Computed values

harmonic transition-state theory on rev-vdW-DF2 run on the reaction Co(CH2CHCH2)(CO)2* → Co(CH2CHCH2)(CO)* + CO* on Si-terminated CoSi2(111) (remark: this method missed its lab check on barriers; no saddle, as the path falls straight to the products) finished: log10 kf(200 °C) in s⁻¹ = 10.9, log10 kf(300 °C) in s⁻¹ = 11.3, log10 kf(400 °C) in s⁻¹ = 11.6, log10(k_rev/s⁻¹) at 300 °C, per site at unit coverages = 1.0
harmonic transition-state theory on optB88-vdW//rev-vdW-DF2 run on CH2OH* dissociation to CHOH* + H* at the (0001) surface of ruthenium (remark: the same calculation in rev-vdW-DF2 missed its lab check on barriers) finished: log10 kf(200 °C) in s⁻¹ = 10.7, log10 kf(300 °C) in s⁻¹ = 11.1, log10 kf(400 °C) in s⁻¹ = 11.4, log10(k_rev/s⁻¹) at 300 °C, per site at unit coverages = 8.3
harmonic transition-state theory on rev-vdW-DF2 run on the reaction CH2CH(CH)O* → CH2CHO* + CH* on Ir(111) (remark: this method missed its lab check on barriers) finished: log10 kf(200 °C) in s⁻¹ = 9.7, log10 kf(300 °C) in s⁻¹ = 10.3, log10 kf(400 °C) in s⁻¹ = 10.7, log10(k_rev/s⁻¹) at 300 °C, per site at unit coverages = -0.5
harmonic transition-state theory on rev-vdW-DF2 run on reaction AlH3I* + Cu* → AlH2I* + CuH* on Cu(111) (remark: this method missed its lab check on barriers; a bond is so stretched that an adsorbate may be little more than its pieces) finished: base-10 logarithm of the per-site forward rate constant in s⁻¹ at 200 °C and unit coverages = 11.4, base-10 logarithm of the per-site forward rate constant in s⁻¹ at 300 °C and unit coverages = 11.7, base-10 logarithm of the per-site forward rate constant in s⁻¹ at 400 °C and unit coverages = 12.0
harmonic transition-state theory on optB88-vdW//rev-vdW-DF2 run on conversion of the ring species cyclo[C(CCH2)CHCHCHCH]* to cyclo[C(CCH)CHCHCHCH]* with release of H* onto Al/Ir-terminated IrAl(110) (remark: the same calculation in rev-vdW-DF2 missed its lab check on barriers) finished: log10 kf(200 °C) in s⁻¹ = 6.5, log10 kf(300 °C) in s⁻¹ = 7.6, log10 kf(400 °C) in s⁻¹ = 8.4, log10(k_rev/s⁻¹) at 300 °C, per site at unit coverages = 4.5, log10 of the reactive uptake coefficient per gas-surface collision at T = 300 °C = 0.0
harmonic transition-state theory on optB88-vdW//rev-vdW-DF2 run on reaction Zr(N(CH3)2)2* → Zr(N(CH3)2)* + N(CH3)2* on Si-terminated ZrSi2(021) (axes c < a < b) (remark: the same calculation in rev-vdW-DF2 missed its lab check on barriers) finished: log10 kf(200 °C) in s⁻¹ = 3.9, log10 kf(300 °C) in s⁻¹ = 5.6, log10 kf(400 °C) in s⁻¹ = 6.7, log10(k_rev/s⁻¹) at 300 °C, per site at unit coverages = 2.2
harmonic transition-state theory on rev-vdW-DF2 run on reaction CH3CO* + O* → CH2CO* + OH* on the W(110) surface (remark: this method missed its lab check on barriers) finished: base-10 logarithm of the per-site forward rate constant in s⁻¹ at 200 °C and unit coverages = -2.1, base-10 logarithm of the per-site forward rate constant in s⁻¹ at 300 °C and unit coverages = 0.4, base-10 logarithm of the per-site forward rate constant in s⁻¹ at 400 °C and unit coverages = 2.2, log10(k_rev/s⁻¹) at 300 °C, per site at unit coverages = 10.0
harmonic transition-state theory on r²SCAN+rVV10//rev-vdW-DF2 run on the reaction CHNH2* → CNH2* + H* on Si-terminated tetragonal MoSi2(112) (remark: the same calculation in rev-vdW-DF2 missed its lab check on barriers; the surface itself rearranges) finished: log10 kf(200 °C) in s⁻¹ = 3.7, log10 kf(300 °C) in s⁻¹ = 5.5, log10 kf(400 °C) in s⁻¹ = 6.7
harmonic transition-state theory on rev-vdW-DF2 run on the reaction NH3* → NH2* + H* on Al-terminated θ-CuAl2(001) (remark: this method missed its lab check on barriers) finished: log10 kf(200 °C) in s⁻¹ = 5.2, log10 kf(300 °C) in s⁻¹ = 6.5, log10 kf(400 °C) in s⁻¹ = 7.4, log10(k_rev/s⁻¹) at 300 °C, per site at unit coverages = 2.3, log10 of the reactive uptake coefficient per gas-surface collision at T = 300 °C = -1.7
harmonic transition-state theory on optB88-vdW//rev-vdW-DF2 run on reaction AlF* + H* → Al* + HF* on Al-terminated γ-TiAl(110) (remark: the same calculation in rev-vdW-DF2 missed its lab check on barriers; the saddle has no imaginary mode on a rigid slab) finished: base-10 logarithm of the per-site forward rate constant in s⁻¹ at 200 °C and unit coverages = -16.4, base-10 logarithm of the per-site forward rate constant in s⁻¹ at 300 °C and unit coverages = -11.1, base-10 logarithm of the per-site forward rate constant in s⁻¹ at 400 °C and unit coverages = -7.4, log10(k_rev/s⁻¹) at 300 °C, per site at unit coverages = 10.9
harmonic transition-state theory on r²SCAN+rVV10//rev-vdW-DF2 run on the reaction SiH3SiH2* → SiH3* + SiH2* on Ni(111) (remark: the same calculation in rev-vdW-DF2 missed its lab check on barriers; the path may rise further; a lower path, on which other bonds change too, may exist; only an estimate, as no saddle converged; further bonds break past the saddle) finished: log10 kf(200 °C) in s⁻¹ = 6.9, log10 kf(300 °C) in s⁻¹ = 7.8, log10 kf(400 °C) in s⁻¹ = 8.4, log10(k_rev/s⁻¹) at 300 °C, per site at unit coverages = -3.3
harmonic transition-state theory on rev-vdW-DF2 run on the reaction CH2CH* → CH2C* + H* on Rh(211) (remark: this method missed its lab check on barriers) finished: log10 kf(200 °C) in s⁻¹ = 11.5, log10 kf(300 °C) in s⁻¹ = 11.7, log10 kf(400 °C) in s⁻¹ = 11.9, log10(k_rev/s⁻¹) at 300 °C, per site at unit coverages = 6.8
harmonic transition-state theory on optB88-vdW//rev-vdW-DF2 run on breakdown of Ti(CH3)(NH2)Cl3 already adsorbed on N/Ti-terminated TiN(100) into Ti(NH2)Cl3* and CH3* (remark: the same calculation in rev-vdW-DF2 missed its lab check on barriers) finished: log10 kf(200 °C) in s⁻¹ = 0.9, log10 kf(300 °C) in s⁻¹ = 2.8, log10 kf(400 °C) in s⁻¹ = 4.2, log10(k_rev/s⁻¹) at 300 °C, per site at unit coverages = -1.6
harmonic transition-state theory on optB88-vdW//rev-vdW-DF2 run on the reaction Al(C2H5)3I* → Al(C2H5)2I* + C2H5* on Al-terminated Al3Ta(110) (remark: the same calculation in rev-vdW-DF2 missed its lab check on barriers; the saddle is mainly another motion than the bond's breaking) finished: log10 kf(200 °C) in s⁻¹ = 8.6, log10 kf(300 °C) in s⁻¹ = 9.4, log10 kf(400 °C) in s⁻¹ = 9.9, log10(k_rev/s⁻¹) at 300 °C, per site at unit coverages = 5.4
harmonic transition-state theory on r²SCAN+rVV10//rev-vdW-DF2 run on decomposition of surface-bound C2H5 to surface-bound CH3 and CH2 on silicon-terminated NiSi2(111) (remark: the same calculation in rev-vdW-DF2 missed its lab check on barriers) finished: log10 kf(200 °C) in s⁻¹ = -15.7, log10 kf(300 °C) in s⁻¹ = -10.7, log10 kf(400 °C) in s⁻¹ = -7.1, log10(k_rev/s⁻¹) at 300 °C, per site at unit coverages = -7.6
harmonic transition-state theory on RPBE//rev-vdW-DF2 run on dissociation of adsorbed SiF3CH3 into SiF2CH3* and F* on Si-terminated t-WSi2(112) (tetragonal) (remark: the reactant is unbound in this method, so this means little) finished: log10 kf(200 °C) in s⁻¹ = -1.5, log10 kf(300 °C) in s⁻¹ = 0.9, log10 kf(400 °C) in s⁻¹ = 2.5
harmonic transition-state theory on rev-vdW-DF2 run on H atom transfer from adsorbed C2H5 to the Si-terminated C54-TiSi2(111) surface, leaving CH3CH* (remark: this method missed its lab check on barriers) finished: log10 kf(200 °C) in s⁻¹ = 4.7, log10 kf(300 °C) in s⁻¹ = 6.1, log10 kf(400 °C) in s⁻¹ = 7.1, log10(k_rev/s⁻¹) at 300 °C, per site at unit coverages = 8.9
harmonic transition-state theory on optB88-vdW//rev-vdW-DF2 run on the reaction SiH3SiH2SiH2* → SiH2SiH2* + SiH3* on Si-terminated TiSi(210) (axes b < c < a) (remark: the same calculation in rev-vdW-DF2 missed its lab check on barriers; an adsorbate has partly split) finished: log10 kf(200 °C) in s⁻¹ = 7.4, log10 kf(300 °C) in s⁻¹ = 8.4, log10 kf(400 °C) in s⁻¹ = 9.1
harmonic transition-state theory on rev-vdW-DF2 run on CH2C(O)CHC(CH2)O* dissociation to CH2CCHC(CH2)O* + O* at the (111) surface of molybdenum (remark: this method missed its lab check on barriers) finished: log10 kf(200 °C) in s⁻¹ = 5.5, log10 kf(300 °C) in s⁻¹ = 6.8, log10 kf(400 °C) in s⁻¹ = 7.8, log10(k_rev/s⁻¹) at 300 °C, per site at unit coverages = -1.3
harmonic transition-state theory on optB88-vdW//rev-vdW-DF2 run on reaction SiC* → C* + Si* on Si-terminated Mo3Si(110) (remark: the same calculation in rev-vdW-DF2 missed its lab check on barriers) finished: log10 kf(200 °C) in s⁻¹ = 3.4, log10 kf(300 °C) in s⁻¹ = 5.1, log10 kf(400 °C) in s⁻¹ = 6.2, log10(k_rev/s⁻¹) at 300 °C, per site at unit coverages = 9.1
harmonic transition-state theory on optB88-vdW//rev-vdW-DF2 run on surface dissociation step CH3CC* + * → CH2CC* + H* on Al/Rh-terminated RhAl(110) (remark: the same calculation in rev-vdW-DF2 missed its lab check on barriers) finished: log10 kf(200 °C) in s⁻¹ = 1.1, log10 kf(300 °C) in s⁻¹ = 3.1, log10 kf(400 °C) in s⁻¹ = 4.6, log10(k_rev/s⁻¹) at 300 °C, per site at unit coverages = 7.2
harmonic transition-state theory on RPBE//rev-vdW-DF2 run on surface dissociation step SiCl2F* + * → SiCl2* + F* on Co/Si-terminated CoSi(100) finished: log10 kf(200 °C) in s⁻¹ = 7.6, log10 kf(300 °C) in s⁻¹ = 8.7, log10 kf(400 °C) in s⁻¹ = 9.4, log10(k_rev/s⁻¹) at 300 °C, per site at unit coverages = 13.1
harmonic transition-state theory on rev-vdW-DF2 run on the reaction CH3NH2* → CH3NH* + H* on Al-terminated Al3Ti(110) (remark: this method missed its lab check on barriers) finished: log10 kf(200 °C) in s⁻¹ = 3.2, log10 kf(300 °C) in s⁻¹ = 5.0, log10 kf(400 °C) in s⁻¹ = 6.2, log10(k_rev/s⁻¹) at 300 °C, per site at unit coverages = 1.8, log10 of the reactive uptake coefficient per gas-surface collision at T = 300 °C = -3.0
harmonic transition-state theory on rev-vdW-DF2 run on reaction Ni(CO)4* → Ni(CO)3* + CO* on Al/Ni-terminated NiAl(110) precovered with 5.3 CH3 per nm², periodic surface cell of 0.94 square nanometres (remark: this method missed its lab check on clean surfaces' barriers; the layer rearranges into a lower form than its reference; counts from the reactant's rearranged layer; the top may be too high, as its layer is in a higher form than the reactant's; may be too fast, as any rise to the separated fragments isn't counted) finished: log10 kf(200 °C) in s⁻¹ = 9.2, log10 kf(300 °C) in s⁻¹ = 9.3, log10 kf(400 °C) in s⁻¹ = 9.5